DFT results

| Compound | Symmetry | Case | Method | Remark | Result |
|---|---|---|---|---|---|
| alpha-diniobium carbide | Pnma | Pb on the Nb site (Pb_Nb) (site 2 of 2), on 1 of 16 sublattice sites | vdW-DF3-opt1 | - | density of states within about 0.4 eV of the Fermi level 0.487 states/eV per atom |
| CaMg14Hf | P4/mmm | - | LAK | - | density of states within about 0.4 eV of the Fermi level 0.504 states/eV per atom |
| V5B2Ge | I4/mcm | neutral native B interstitial (B_i), periodic cell with 32 atoms | r²SCAN | - | density of states within about 0.4 eV of the Fermi level 0.395 states/eV per atom |
| CaNi2Pd2Ga6 | Amm2 | - | optB88-vdW | - | density of states within about 0.4 eV of the Fermi level 0.376 states/eV per atom |
| Ca3CoIn3Sn2 | P-62m | Mg on the Sn site (Mg_Sn), on 1 of 6 sublattice sites | SCAN+rVV10 | - | density of states within about 0.4 eV of the Fermi level 0.536 states/eV per atom |
| Cu2HgSnS2Te2 | Fmm2 | Zn on the Hg site (Zn_Hg), on 1 of 4 sublattice sites | AM05 | - | density of states within about 0.4 eV of the Fermi level 0.156 states/eV per atom |
| L21 ScCo2Sn | - | Hf on the Sc site (Hf_Sc), on 1 of 8 sublattice sites | GGA-PBEsol | - | density of states within about 0.4 eV of the Fermi level 0.530 states/eV per atom; spin polarisation near the Fermi level 28.15 %; net spin moment of the cell 9.155 μB; largest spin moment on one atom 0.691 μB |
| HgBa2CuO4 | P4/mmm | Ag substituting for Cu, 1 in 4 | vdW-DF-cx | - | density of states within about 0.4 eV of the Fermi level 0.095 states/eV per atom |
| IrWO5 | Amm2 | Cl on the O site (Cl_O) (next to 2 Ir and 1 W), on 1 of 20 sublattice sites | GGA-PBEsol | - | density of states within about 0.4 eV of the Fermi level 0.345 states/eV per atom |
| LaSc2NO2 | P-3m1 | neutral N vacancy (V_N), periodic cell with 24 atoms | HSE | - | density of states within about 0.4 eV of the Fermi level 0.270 states/eV per atom |
| Ba2TiTaO6 | Fm-3m | - | DFT-LDA | doubtful | density of states within about 0.4 eV of the Fermi level 0.219 states/eV per atom |
| PtIn6 | P4/mmm | neutral Pt vacancy (V_Pt), periodic cell with 28 atoms | OFR2 | - | density of states within about 0.4 eV of the Fermi level 0.469 states/eV per atom |
| Fe3Pt5 | P2/m | Al on the Fe site (Al_Fe) (next to 2 Fe and 10 Pt), on 1 of 12 sublattice sites | r²SCAN | - | density of states within about 0.4 eV of the Fermi level 0.598 states/eV per atom; spin polarisation near the Fermi level 1.56 %; net spin moment of the cell 4.168 μB; largest spin moment on one atom 3.501 μB |
| Sn3Bi6Sb2As | C2/m | - | r²SCAN | - | density of states within about 0.4 eV of the Fermi level 0.520 states/eV per atom |
| WRu3Si2 | P4/mmm | Ge substituting for Si, 5.56% Ge | HISS | doubtful: the cell isn't fully relaxed | density of states within about 0.4 eV of the Fermi level 0.231 states/eV per atom |
| 1T-vanadium diselenide | - | La on the vanadium site (La_V), on 1 of 9 sublattice sites | HSE06+D3(BJ) | doubtful: this method may have relaxed the cell to another structure than the given one | density of states within about 0.4 eV of the Fermi level 0.160 states/eV per atom; spin polarisation near the Fermi level 51.02 %; net spin moment of the cell 12.96 μB; largest spin moment on one atom 1.841 μB |
| TiAl7 | C2/m | neutral Al vacancy (V_Al) (site 2 of 4), periodic cell with 32 atoms | optB86b-vdW | - | density of states within about 0.4 eV of the Fermi level 0.515 states/eV per atom |
| Zr3Ge2 | P4/mbm | - | v2-sregTM | - | density of states within about 0.4 eV of the Fermi level 0.717 states/eV per atom |
| TiRuIrSn | I-4m2 | Zn on the Sn site (Zn_Sn), on 1 of 8 sublattice sites | HISS | - | density of states within about 0.4 eV of the Fermi level 0.254 states/eV per atom |
| NiGaF6 | R-3 | Ge on the Ga site (Ge_Ga), on 1 of 4 sublattice sites | r²SCAN | - | density of states within about 0.4 eV of the Fermi level 0.173 states/eV per atom; spin polarisation near the Fermi level -97.64 %; net spin moment of the cell 11 μB; largest spin moment on one atom 2.216 μB |
| Rh2Cu | P-3m1 | - | GGA-PBEsol | - | density of states within about 0.4 eV of the Fermi level 1.177 states/eV per atom |
| Zr2VAl3 | R-3m | - | r2SCAN+SOC | - | density of states within about 0.4 eV of the Fermi level 0.828 states/eV per atom |
| Hf5Si3 | P63/mcm | Pb on the Si site (Pb_Si), on 1 of 12 sublattice sites | HSE | - | density of states within about 0.4 eV of the Fermi level 0.373 states/eV per atom |
| Ba2Ga7Sn | P-4m2 | neutral native Ga interstitial (Ga_i), periodic cell with 30 atoms | HSE | - | density of states within about 0.4 eV of the Fermi level 0.234 states/eV per atom |